Within PET-OMAD-S (machine-learned potential), Ga4In3Sb7 (space group R3m) (remark: without LO-TO splitting) is found to have a highest Γ-point phonon frequency of 210 cm^-1.
CNTi2 (space group P4/mmm) (-0.8% axial strain in the [100] direction) was studied in DFT (PBE) (remark: without LO-TO splitting), where its highest Γ-point phonon frequency equals 592 cm^-1.